elemental silicon (Si), complex formed by a nitrogen interstitial defect and a substitutional antimony atom, charge +2, Cs symmetry by RPBE at r2SCAN's lattice → mean distance from N to 2 Si neighbours (for the defect's N, 64-site cell, one k-point) 1.734 Å
low quartz (silicon(IV) oxide), substitutional nitrogen impurity at the oxygen site, charge +1, C1 symmetry by RPBE at r2SCAN's lattice → mean distance from N to 2 Si neighbours (for the defect's N) 1.775 Å
4H-carborundum, complex formed by a substitutional phosphorus impurity at the carbon site and a substitutional nitrogen impurity at the carbon site, 4H polytype, charge 0, Cs symmetry by r²SCAN → mean distance from N to 2 Si neighbours (for the defect's N, 96-site cell, one k-point) 1.835 Å, net spin moment 0 μB